CsIrTe2 (P63/mmc) by DFT-HSE06 => second-order elastic constant C13 25.65 GPa, second-order elastic constant C33 59.48 GPa, second-order elastic constant C44 21.31 GPa, Poisson's ratio (Voigt–Reuss–Hill average) 0.265, longitudinal wave speed cL in a polycrystal 3.287 km s⁻¹, shear sound speed (polycrystalline) 1.859 km s⁻¹
AgZn₂AlS₄ (I4̄2m, no. 121) by DFT-PBEsol => second-order elastic constant C13 65.99 GPa, second-order elastic constant C33 99.55 GPa, second-order elastic constant C44 38.24 GPa, Poisson's ratio (Voigt–Reuss–Hill average) 0.338, longitudinal wave speed cL in a polycrystal 5.288 km s⁻¹, shear sound speed (polycrystalline) 2.616 km s⁻¹
NiCuPb₂ (P3̄m1, no. 164) by DFT-PBEsol => second-order elastic constant C13 70.24 GPa, second-order elastic constant C33 131.9 GPa, second-order elastic constant C44 50.45 GPa, Poisson's ratio (Voigt–Reuss–Hill average) 0.326, longitudinal wave speed cL in a polycrystal 3.393 km s⁻¹, shear sound speed (polycrystalline) 1.723 km s⁻¹
ScIn₂N₃ (P3̄m1, no. 164) by DFT-PBEsol => second-order elastic constant C13 100.1 GPa, second-order elastic constant C33 354.3 GPa, second-order elastic constant C44 92.18 GPa, Poisson's ratio (Voigt–Reuss–Hill average) 0.257, longitudinal wave speed cL in a polycrystal 6.817 km s⁻¹, shear sound speed (polycrystalline) 3.897 km s⁻¹
Sc₂MgO₄ (R3m, no. 160) by DFT-PBEsol => second-order elastic constant C13 90.79 GPa, second-order elastic constant C33 198.4 GPa, second-order elastic constant C44 67.01 GPa, Poisson's ratio (Voigt–Reuss–Hill average) 0.323, longitudinal wave speed cL in a polycrystal 8.117 km s⁻¹, shear sound speed (polycrystalline) 4.151 km s⁻¹
Ba₂Mg₂Bi₂O (P6₃/mmc, no. 194) by DFT-PBEsol => second-order elastic constant C13 23.03 GPa, second-order elastic constant C33 60.59 GPa, second-order elastic constant C44 32.06 GPa, Poisson's ratio (Voigt–Reuss–Hill average) 0.248, longitudinal wave speed cL in a polycrystal 3.418 km s⁻¹, shear sound speed (polycrystalline) 1.980 km s⁻¹
MgScNS (P4/mmm, no. 123) by DFT-PBEsol => second-order elastic constant C13 50.70 GPa, second-order elastic constant C33 210.6 GPa, second-order elastic constant C44 76.62 GPa, Poisson's ratio (Voigt–Reuss–Hill average) 0.206, longitudinal wave speed cL in a polycrystal 8.536 km s⁻¹, shear sound speed (polycrystalline) 5.193 km s⁻¹
InSc₂Hf (P4/mmm, no. 123) by DFT-PBEsol => second-order elastic constant C13 70.01 GPa, second-order elastic constant C33 100.7 GPa, second-order elastic constant C44 80.31 GPa, direction-averaged Drude plasma frequency 3.790 eV, bare in-plane plasma frequency ωp,ab 4.241 eV, c-axis unscreened plasma energy 2.670 eV
ordered Hf₀.₅Zr₀.₅In₀.₅Al₀.₅ (P4mm, no. 99) by DFT-HSE06 => second-order elastic constant C13 65.89 GPa, second-order elastic constant C33 179.4 GPa, second-order elastic constant C44 84.43 GPa, Poisson's ratio (Voigt–Reuss–Hill average) 0.253, longitudinal wave speed cL in a polycrystal 4.772 km s⁻¹, shear sound speed (polycrystalline) 2.745 km s⁻¹
NbAl₂Mn₃ (P4/mmm, no. 123) by DFT-PBEsol => second-order elastic constant C13 132.7 GPa, second-order elastic constant C33 245.8 GPa, second-order elastic constant C44 89.72 GPa, largest on-site spin moment 2.082 μ_B, Poisson's ratio (Voigt–Reuss–Hill average) 0.298, longitudinal wave speed cL in a polycrystal 6.607 km s⁻¹
Pb₃Bi₂S₆ (R3̄m, no. 166) by rVV10 => second-order elastic constant C13 30.40 GPa, second-order elastic constant C33 56.35 GPa, second-order elastic constant C44 29.98 GPa, Poisson's ratio (Voigt–Reuss–Hill average) 0.263
MgBeSn2As4 (I-4) by DFT-r2SCAN => second-order elastic constant C13 45.16 GPa, second-order elastic constant C33 96.63 GPa, second-order elastic constant C44 43.31 GPa, Poisson's ratio (Voigt–Reuss–Hill average) 0.267, longitudinal wave speed cL in a polycrystal 4.693 km s⁻¹, shear sound speed (polycrystalline) 2.646 km s⁻¹
La₂AsSe (P4/mmm, no. 123) by DFT-PBEsol => second-order elastic constant C13 19.75 GPa, second-order elastic constant C33 189.3 GPa, second-order elastic constant C44 25.30 GPa, Poisson's ratio (Voigt–Reuss–Hill average) 0.267, longitudinal wave speed cL in a polycrystal 4.520 km s⁻¹, shear sound speed (polycrystalline) 2.548 km s⁻¹
Ag2AuIn (P4/mmm) by DFT-HSE06 => second-order elastic constant C13 81.04 GPa, second-order elastic constant C33 110.5 GPa, second-order elastic constant C44 32.18 GPa, Poisson's ratio (Voigt–Reuss–Hill average) 0.410
Hf₃Pd (P4/mmm, no. 123) by HSE12s => second-order elastic constant C13 109.3 GPa, second-order elastic constant C33 128.5 GPa, second-order elastic constant C44 72.92 GPa, Poisson's ratio (Voigt–Reuss–Hill average) 0.329, longitudinal wave speed cL in a polycrystal 3.739 km s⁻¹, shear sound speed (polycrystalline) 1.889 km s⁻¹
Zr₂PtNiGe₂ (R3m, no. 160) by DFT-PBEsol => second-order elastic constant C13 100.8 GPa, second-order elastic constant C33 263.2 GPa, second-order elastic constant C44 71.30 GPa, Poisson's ratio (Voigt–Reuss–Hill average) 0.297, longitudinal wave speed cL in a polycrystal 5.267 km s⁻¹, shear sound speed (polycrystalline) 2.829 km s⁻¹
WPt₃ (P4/mmm, no. 123) by DFT-PBEsol => second-order elastic constant C13 231.6 GPa, second-order elastic constant C33 432.4 GPa, second-order elastic constant C44 117.9 GPa, Poisson's ratio (Voigt–Reuss–Hill average) 0.328, longitudinal wave speed cL in a polycrystal 4.621 km s⁻¹, shear sound speed (polycrystalline) 2.340 km s⁻¹
CaZn2WO6 (R3) by DFT-PBEsol => second-order elastic constant C13 87.19 GPa, second-order elastic constant C33 204.4 GPa, second-order elastic constant C44 53.09 GPa, Poisson's ratio (Voigt–Reuss–Hill average) 0.311, longitudinal wave speed cL in a polycrystal 5.845 km s⁻¹, shear sound speed (polycrystalline) 3.059 km s⁻¹
Zr₂TiRh (P4/mmm, no. 123) by DFT-HSE06 => second-order elastic constant C13 104.3 GPa, second-order elastic constant C33 176.1 GPa, second-order elastic constant C44 52.42 GPa, Poisson's ratio (Voigt–Reuss–Hill average) 0.332, longitudinal wave speed cL in a polycrystal 5.250 km s⁻¹, shear sound speed (polycrystalline) 2.632 km s⁻¹
Tl₂CdGeS₄ (I4̄2m, no. 121) by DFT (LDA) => second-order elastic constant C13 23.20 GPa, second-order elastic constant C33 103.3 GPa, second-order elastic constant C44 9.31 GPa, Poisson's ratio (Voigt–Reuss–Hill average) 0.344, longitudinal wave speed cL in a polycrystal 2.981 km s⁻¹, shear sound speed (polycrystalline) 1.452 km s⁻¹
CsK2Br3 (P-3m1) by N12 => second-order elastic constant C13 9.09 GPa, second-order elastic constant C33 18.84 GPa, second-order elastic constant C44 9.39 GPa, Poisson's ratio (Voigt–Reuss–Hill average) 0.266, longitudinal wave speed cL in a polycrystal 2.606 km s⁻¹, shear sound speed (polycrystalline) 1.471 km s⁻¹
NaRhSe₂ (R3̄m, no. 166) by DFT-PBEsol => second-order elastic constant C13 36.68 GPa, second-order elastic constant C33 61.60 GPa, second-order elastic constant C44 22.31 GPa, Poisson's ratio (Voigt–Reuss–Hill average) 0.292, longitudinal wave speed cL in a polycrystal 4.025 km s⁻¹, shear sound speed (polycrystalline) 2.181 km s⁻¹
Sr₃Ag₂Cd₂P₄ (P3̄m1, no. 164) by DFT-r2SCAN => second-order elastic constant C13 30.14 GPa, second-order elastic constant C33 89.74 GPa, second-order elastic constant C44 33.48 GPa, Poisson's ratio (Voigt–Reuss–Hill average) 0.239, longitudinal wave speed cL in a polycrystal 4.601 km s⁻¹, shear sound speed (polycrystalline) 2.694 km s⁻¹
CaInP (P3m1, no. 156) by DFT-PBEsol => second-order elastic constant C13 26.79 GPa, second-order elastic constant C33 62.26 GPa, second-order elastic constant C44 27.25 GPa, Poisson's ratio (Voigt–Reuss–Hill average) 0.245, longitudinal wave speed cL in a polycrystal 4.485 km s⁻¹, shear sound speed (polycrystalline) 2.607 km s⁻¹